compound & symmetry & theory & cell volume per atom [Å³ per atom] \\
\hline
NaCaSb & F-43m & PBEsol & 32.5 \\
ordered Ga0.5Al0.5P0.5Sb0.5 & I2_12_12_1, #24 & MACE-MPA-0 (machine-learned potential) & 24.9 \\
RhCu2 & I4/mmm & LDA & 11.9 \\
Ag2Ta & Cmcm, #63 & PBEsol & 16.8 \\